At the PBEsol ΔSCF on r2SCAN+rVV10 geometries level, a Si atom (bonded to 4 O, and to N of the surface) of intact adsorbed Si(OEt)4 on bare cubic TaN(100), distorted (coverage 0.65 per nm²) (remark: its lab check passed, but had no case like this; the thin slab distorts; the surface is metastable, as it has a lower form; the slab is probably too thin, so it may be 0.4 eV off; the hole is probably overscreened in this small cell) shows a Si 2p3/2 BE (vs. E$_F$, one-point calibration to experiment) of 102.91 eV.

At the harmonic transition-state theory on r2SCAN+rVV10//rev-vdW-DF2 level, the step in which adsorbed CH$_2$CH and adsorbed O react to give adsorbed CH$_2$C and adsorbed OH on Ir(100) (remark: the same calculation in rev-vdW-DF2 missed its lab check on barriers) shows a base-10 logarithm of the per-site forward rate constant in s⁻¹ at 200 °C and unit coverages of 4.6, a base-10 logarithm of the per-site forward rate constant in s⁻¹ at 300 °C and unit coverages of 6.1, a base-10 logarithm of the per-site forward rate constant in s⁻¹ at 400 °C and unit coverages of 7.2 and a log10 of the backward rate constant in site⁻¹ s⁻¹ at 300 °C and unit coverages of 3.9.

At the PBE0-D3(BJ)//ωB97X-D3(BJ) level, the gas-phase protolysis WO2ClF + HF → WO2F2 + HCl (remark: the same calculation in ωB97M-V missed its lab check on transition metals' reaction enthalpies) shows an enthalpy of reaction at 298 K of 1.4 kJ/mol.

According to transition-state theory on r2SCAN+rVV10, the reaction Se-Se + HBr → Se-Br + H-Se of one molecule with one Se-Se bond in GeSe$_2$ (amorphous) (at one 2.41 Å bond picked for a low transition state, with the attacked Se bonded to 1 Ge and 1 Se, and the leaving Se to 1 Ge and 1 Se at an angle of 86° to the bond) (remark: not checked against measurements; a learned potential made the glass; no tunnelling or back reaction) has a log10 of the pre-exponential factor in s⁻¹ at 25 °C, including the zero-point contribution of 12.5, a base-10 logarithm of the unimolecular rate constant in s⁻¹ for reaction of the pre-reactive complex at 400 °C of 4.7, a log10 of the reaction rate per bond in s⁻¹ at 400 °C, in equilibrium with the gas at 1 bar of -0.5, a log10 of the pre-exponential factor in s⁻¹ at 400 °C, including the zero-point contribution of 12.7, a base-10 logarithm of the unimolecular rate constant in s⁻¹ for reaction of the pre-reactive complex at 900 °C of 8.2 and a log10 of the reaction rate per bond in s⁻¹ at 900 °C, in equilibrium with the gas at 1 bar of 2.2.

According to r2SCAN on r2SCAN+rVV10 geometries, an N atom (in C6H16HfN2; bonded to 2 C and Hf, and to Zr of the surface) of the adsorbed product of the step O-H* + O-Hf(NEtMe)3* → (O)2Hf(NEtMe)2* + HNEtMe (earlier: Hf(NEtMe)4 binds at O-H and loses NEtMe as HNEtMe) on hydroxylated monoclinic ZrO$_2$(001) surface (7.5 bridging OH/nm²) (areal coverage of 0.93 per square nanometer) (remark: the product may have lower forms) has a Bader effective charge of nitrogen in the ground state of -1.29 e, a Bader charge on N in the core-hole state, including the charge of the hole of -1.21 e and an adsorbate's uptake of Bader electrons in response to core ionisation (overstates the charge transfer) of 0.24.

At the r2SCAN ΔSCF on r2SCAN+rVV10 geometries level, a surface Ga atom (bonded to 5 O, and to F of the adsorbate; 1.9 Å below the adsorbate-free surface's top heavy atom; Ga-O 1.88 to 2.07 Å, Ga-adsorbate F 2.14 Å) beside intact adsorbed MoF6 on hydroxyl-covered β-Ga$_2$O$_3$(010) slab with 5.8 terminal and 5.8 bridging OH per nm² of surface (areal coverage of 0.73 per square nanometer) (remark: its lab check passed, but had no case like this; at best metastable, as a reacted form is lower; a bond of the surface opens) shows a gallium 2p3/2 core-electron binding energy shift (ΔCEBE) from the same level in the substrate of 0.10 eV, an initial-state component of the Ga 2p3/2 binding energy shift with respect to the substrate line of -0.12 eV and a final-state relaxation term in BE(Ga 2p3/2) − BE(substrate Ga 2p3/2) of 0.22 eV.

At the binary-encounter-Bethe (BEB) theory on G0W0 levels//ωB97X-D3(BJ) level, gaseous AlH3(OH2) (name: aquatrihydridoaluminium) (remark: not checked against measurements) shows an electron-impact TICS at 12 eV of 0.500 Å², an electron-impact TICS at 15 eV of 1.64 Å², an electron-impact TICS at 20 eV of 3.38 Å², an electron-impact TICS at 30 eV of 5.55 Å², an electron-impact TICS at 50 eV of 6.94 Å² and an electron-impact TICS at 70 eV of 7.05 Å².

According to r2SCAN ΔSCF on r2SCAN+rVV10 geometries, a surface O atom (bonded to 2 Zn, and to Al of the adsorbate; 1.6 Å below the adsorbate-free surface's top heavy atom) beside reacted AlCl3 (split into AlCl2 (on F and O) and Cl (on Zn)) on fluorinated wurtzite ZnO(10-10), with 11.9 F per nm² (coverage 0.75 per nm²) (remark: its lab check passed, but had no case like this; the surface is metastable, as it has a lower form; other products may be lower) has an O 1s BE (vs. E$_{vac}$ of the adsorbate-free surface, one-point calibration to experiment) of 537.60 eV, an oxygen 1s core-electron binding energy shift (ΔCEBE) from the same level in the substrate of 0.42 eV, an initial-state component of the O 1s binding energy shift with respect to the substrate line of -0.10 eV and a final-state relaxation term in BE(O 1s) − BE(substrate O 1s) of 0.52 eV.

At the LAK ΔSCF on r2SCAN geometries level, a hydroxyl's O at interstitial H (charge +1) in amorphous In-Ga oxide (In:Ga = 1:2) (remark: a learned potential made the glass; some sites aren't minima in HSE06; some sites include a lasting rearrangement of the glass) shows an O 1s XPS BE shift variability between sites (1 SD, n = 32) of 0.41 eV.

According to hybrid DFT (HSE06), a Si$_\text{S}$ center in 1T-HfS$_2$ (remark: this charge state isn't settled) has a minimum Si–Hf interatomic distance in charge state 0 of 2.73 Å, a Si dopant offset from the lattice site at q = 0 of 0.29 Å, a minimum Si–Hf interatomic distance in charge state -1 of 2.62 Å, a Si dopant offset from the lattice site at q = -1 of 0.30 Å, a minimum Si–Hf interatomic distance in charge state -2 of 2.55 Å and a Si dopant offset from the lattice site at q = -2 of 0.26 Å.

At the HSE06 (relaxed in HSE06) level, interstitial H in non-crystalline Sn-Zn oxide of metal ratio Sn:Zn = 1:2 (structure 6, 154 atoms per cell, E$_F$ = E$_C$, μ = ½E(H$_2$)) (remark: a learned potential made the glass; the activation energy is too high, to judge by measurements on In-Ga-Zn oxides; the highest saddle's energy is only estimated) shows a formation energy of the most stable site plus percolation barrier for migration, charge +1 of 0.39 eV.

At the rev-vdW-DF2//r2SCAN+rVV10 level, the etch step (*N)2SiF2 + HCl(g) → (*N)SiClF2 + *NH (HCl breaking the Si-N back bond; once the site has reacted with 1 HF; the site also has a dative bond to *NH2) on β-Si$_3$N$_4$(0001) slab capped with 6.0 OH/nm² and 6.0 NH/nm² (1.50 nm² slab model) (remark: not checked against measurements; other bonds change too; the surface is metastable, as it has a lower form) shows a net energy change from non-interacting reactants to product at the preferred site among those tested of -1.12 eV.

At the B2GP-PLYP-D3(BJ)//ωB97X-D3(BJ) level, gaseous AsMe2(OtBu) (name: (tert-butoxy)dimethylarsine) (remark: not checked against measurements; the ion is at best metastable) shows an adiabatic electron affinity E$_{ea}$ of -0.65 eV and an anion VDE of 1.05 eV.

According to HSE06 + a hydrogenic model with r2SCAN's band mass, a Br$_\text{N}$ center in wurtzite InN (remark: an unsure finite-size correction; this method missed its lab check) has a (+1/+2) charge transition level above the VBM of 0.66 eV, a (+1/+2) charge transition level below the CBM of 0.02 eV, a (0/+1) charge transition level above the VBM of 0.68 eV and a donor ionization energy (0/+1) of 0.00 eV.

According to LC-ωPBE-D3(BJ)/SMD//B3LYP-D4, the aqueous cleavage of the Si-Cl bond of Si(SiH3)3-Cl (a cluster model of silicon after a halogen's etch) by F⁻ (2 further explicit waters, etchant at 1 mol/L, associative path) (remark: this method missed its lab check; no saddle was found, so a constrained structure stands in for it) has a G$_{rel}$(TS2) at 25 °C (Si–Cl bond rupture, isolated reactants = 0) of -24.6 kJ/mol.

At the PBEsol ΔSCF on r2SCAN+rVV10 geometries level, a surface C atom (bonded to 3 H, and to C of the adsorbate; 0.2 Å above the adsorbate-free surface's top heavy atom) beside reacted CO (turned into C2H3O (with CH3 from the slab, on O)) on (101) face of alpha-cristobalite (SiO$_2$) bearing 4.9 OCH$_3$ groups per square nanometer (areal coverage of 0.61 per square nanometer) (remark: its lab check passed, but had no case like this; other products may be lower) shows a C 1s BE (vs. E$_{vac}$ of the adsorbate-free surface, one-point calibration to experiment) of 289.83 eV.

According to DFT (r2SCAN), a Zn atom (bonded to 4 O; 3.26 Å from the defect) at interstitial H (charge -1; as a hydroxyl; nearest metals Ga at 2.4 Å, Zn at 2.4 Å, Zn at 2.8 Å, Zn at 3.0 Å and Zn at 3.1 Å) in amorphous gallium-zinc oxide (1:5 Ga:Zn) (remark: such values missed their lab check; a learned potential made the glass; metals trap two of the electrons, and in HSE06 such forms are almost never as stable as charge +1; includes a lasting rearrangement of the glass) has a ⁶⁷Zn quadrupole coupling C_Q (eQV_zz/h) of 20.5 MHz and a quadrupole asymmetry parameter η of 0.26.

At the ωB97M-V/SMD//B3LYP-D4 level, the Zr-O bond-breaking reaction in aqueous etching of Zr silicate by the F⁻ ion (cluster model Zr(OH)$_3$-OSi(OH)$_3$) (1 M etchant, 3 more waters treated explicitly, bond from the metal to the incoming group forms first) (remark: this method missed its lab check; includes the metal's uptake of water; the metal may hold too few waters; forms with a further bridge, which can be much lower, were left out) shows a TS1 Gibbs energy minus the sum of the isolated reactant Gibbs energies (Zr-F formation, Zr-O scission, T = 25 °C) of -9.5 kJ/mol.

At the r2SCAN+rVV10 level, P21/c Hf$_{0.5}$Zr$_{0.5}$O$_2$ with 3.12% of the cations replaced by Ba and 6.25% by Ta (zero stress, one Zr$_{15}$Hf$_{14}$Ta$_2$BaO$_{64}$ special quasirandom structure (SQS)) shows a mass density of 8.025 g/cm3 and an effective polar phonon frequency of 335 cm^-1.

At the DFT (r2SCAN) level, an O atom (bonded to 2 In, 1 Ga and 1 Zn at 1.92 to 2.18 Å) in a-In–Ga–Zn–O with cation ratio In:Ga:Zn = 1:2:1 (defect-free quenched configuration #7) (remark: such values missed their lab check; a learned potential made the glass; the sign means little, as η is near 1) shows a NQCC C_Q for ¹⁷O of -1.65 MHz and a quadrupole asymmetry parameter η of 0.92.

According to HSE06 on r2SCAN geometries, a Zn atom (bonded to 4 O at 1.93 to 1.99 Å) (the higher in coupling of 2 such) in amorphous gallium-zinc oxide (1:2 Ga:Zn) (defect-free quenched configuration #6) (remark: such values missed their lab check; a learned potential made the glass) has a ⁶⁷Zn quadrupole coupling C_Q (eQV_zz/h) of 11.1 MHz.

According to PBEsol on rescaled r2SCAN geometries, the Mn-Ru pair (Mn on Cu's site and Ru on Cu's site) in Cu (space group Fm-3m) (108-site supercell, 2.50 Å apart, on lattice sites 2.53 Å apart, sharing 4 host neighbours) (remark: the same calculation in r2SCAN missed its lab check on indium's pairs in Cu and Ag) has a binding energy (positive for attraction) of 0.281 eV.

According to ωB97M-V/C-PCM//B3LYP-D4, the aqueous cleavage of the Si-N bond of Si(NH2)2(OH)-NHSiH3 (a cluster model of silicon nitride) by HF2⁻ (6 further explicit waters, etchant at 1 mol/L, associative path) (remark: this method missed its lab check; the change with temperature is unreliable; probably overstates the barrier, as another protonated group would leave first; a lower path may exist; ωB97M-V's Si-N barriers are far below those from measured etch rates) has a lg(k/s⁻¹) per bond from Eyring theory at 80 °C and c(etchant) = 1 mol/L of 1.4.

At the PBEsol on HSE06 geometries level, Ga on Si's site next to interstitial Co in diamond cubic Si (space group Fd-3m) (charge 0, spin 1, about C3v symmetry, nucleus: Si with 3 Si at 2.35 to 2.36 Å, 1 Ga at 2.45 Å and 1 Co at 2.72 Å, 2.72 Å from the atom with the most spin, mean of 3 alike) shows an integrated spin magnetization in the atom's Voronoi volume of 0.038 electrons.